HSE06-D3(BJ)//r2SCAN+rVV10 with a CCSD(T) cluster correction gives the etch step (*O)2SiCl2 + HCl(g) + H2O(g) → (*O)SiCl3 + *OH + H2O(g) (HCl breaking the Si-O back bond, with H2O as the proton's relay) on hydroxylated (0001) surface of α-quartz SiO2 with 9.7 geminal Si-OH groups per nm² (simulation cell of 1.44 nm²) (remark: not checked against measurements; a proton is already shared or passed in the adsorbed state) an energy change on co-adsorbing the two unreacted molecules (negative means bound) of -0.75 eV.